GaN, silver atom occupying a gallium lattice site (Ag(Ga)), charge -1, spin 1/2, about C3v symmetry, nucleus: Ag with 4 N at 2.14 to 2.20 Å, part of the defect, 2.14 Å from the atom with the most spin
functional: DD-PBE0 on HSE06 geometries
remark: transition-metal guests' couplings missed their lab check; the orbital term is left out, and may be large
a_iso(¹⁰⁷Ag): 76.9 MHz
(A_∥ − A_iso)/2 for ¹⁰⁷Ag: -28.3 MHz

non-crystalline In–Ga–Zn oxide with [In]:[Ga]:[Zn] = 1:3:2, Ga atom (bonded to 4 O; 3.85 Å from the defect) at an O vacancy with one H 3.9 Å away (charge -1; as H on metal; the missing O was bonded to 2 Ga and 1 Zn; the metals nearest to the vacant site are Zn at 1.2 Å, Ga at 1.8 Å, Ga at 2.2 Å, Zn at 3.1 Å and Zn at 3.6 Å)
functional: HSE06 on r2SCAN geometries
remark: such values missed their lab check; a learned potential made the glass; metals trap two of the electrons, and in HSE06 such forms are almost never as stable as charge +1; includes a lasting rearrangement of the glass
⁷¹Ga quadrupole coupling C_Q (eQV_zz/h): -23.6 MHz

Si₄O₅N₂ on (001) silicon, Si dangling bond (backed by three Si, a model of the Pb1 centre) with As in place of the Si near the interface, at a depth of 1.1 Å in the Si from interface 2
functional: DFT (r2SCAN)
remark: one site in one model; one charge is only metastable; the same calculation in HSE06 missed its lab check
E_t − E_v (+1/0), Si: -1.06 eV

β-Ga₂O₃ [C2/m, #12], titanium-beryllium pair (Ti(Ga)–Be(Ga)), charge 0, on the Ga site with 4 O at 1.84 to 1.87 Å and the Ga site with 6 O at 1.94 to 2.08 Å, atom: O with 1 Ti at 1.81 Å, 1 Be at 1.87 Å and 1 Ga at 2.03 Å, 1.8 Å from the defect
functional: DFT (r2SCAN)
ground-state Bader charge of O: -1.24 e
O Bader charge variation ΔQ with respect to the perfect lattice: 0.06 e

alpha-Al₂O₃ [R3̄c, #167], gallium-chlorine pair (Ga(Al)–Cl(O)), charge 0, spin 1/2, about C1 symmetry, nucleus: O with 3 Al at 1.81 to 1.90 Å and 1 Ga at 2.03 Å, 2.03 Å from the atom with the most spin
functional: hybrid DFT (HSE06)
remark: this charge is never the stable one; the sign means little, as η is near 1
electric quadrupole interaction constant eQV_zz/h of O-17: -1.48 MHz
electric field gradient asymmetry parameter: 0.98

monoclinic HfO₂ [P2₁/c, #14], lanthanum-carbon pair (La(Hf)–C(O)), at the O site with 4 Hf neighbors (average distance 2.20 Å), spin moment 0 μB in the -1 charge state and 1 μB in the -2 charge state, with the -2 charge state in a metastable structure
functional: HSE06 + one-dimensional multiphonon theory
remark: a lower electronic state was found; from an extrapolated curve; such values missed their lab check badly, and real capture can be far faster
direct multiphonon electron capture cross-section at room temperature, charge state -1: 1.9e-18 cm²
direct multiphonon electron capture cross-section at 150 K, charge state -1: 5.5e-20 cm²
direct multiphonon electron capture cross-section at 450 K, charge state -1: 1e-17 cm²
electron capture coefficient C_n at room temperature by direct multiphonon capture, initial charge state -1: 1.8e-11 cm³/s
E_a of the electron capture cross section around 300 K, defect initially in charge state -1: 0.12 eV

thermal ALD of Ti5Si3 on Si/Ti-terminated Ti5Si3(0001) from TiCpCl3, then SiH3Cl, doses: 10 Pa for 2 s then 100 Pa for 10 s, with 5 s purges
functional: a mean-field microkinetic model on RPBE//rev-vdW-DF2 (worse than guessing on published processes)
remark: this model missed its lab check; the model has no sink for the precursor's carbon, so any that stays limits growth; no growth of Ti5Si3; that may be false, as this functional puts deposition too far uphill; not yet steady
net areal density of Si atoms added per cycle at 200 °C: 0.010 atoms/nm²
net areal density of Ti atoms added per cycle at 200 °C: 0.00 atoms/nm²

amorphous In-Ga oxide (In:Ga = 3:1), In atom (bonded to 5 O; to 6 O without the defect; 2.47 Å from the defect) at an O vacancy (charge 0; the missing O was bonded to 4 In; nearest metals In at 1.5 Å, In at 2.2 Å, In at 2.2 Å, In at 2.5 Å and In at 3.7 Å)
functional: HSE06 on r2SCAN geometries
remark: such values missed their lab check, which had only other elements; a learned potential made the glass
¹¹⁵In quadrupole coupling C_Q (eQV_zz/h): 289 MHz